Compound; Symmetry; Theory; Relative energy E_rel (reference: P4/mbm ordering) [meV/atom]
WReO6; I4/mmm; PBEsol; -2.941